sulfur at the [1$\bar{1}$0] tilt Σ11 (332) symmetric coincidence-site-lattice grain boundary in FCC Cu (X_Cu substitutional at the GB, distance to GB plane 1.1 Å, one X atom per 1.20 nm²) was studied in DFT (r2SCAN) (remark: this method missed its lab check), where its segregation energy from a substitutional site in bulk Cu (negative if bound) equals -0.67 eV.